Simulation summary

Compound, Space group, Theory, rms atomic displacement of calcium per Cartesian direction at 0 K [Å], rms atomic displacement of tantalum per Cartesian direction at 0 K [Å], rms atomic displacement of tungsten per Cartesian direction at 0 K [Å], rms atomic displacement of oxygen per Cartesian direction at 0 K [Å]
Ca2TaWO6, R3, r2SCAN+U, 0.051, 0.026, 0.026, 0.059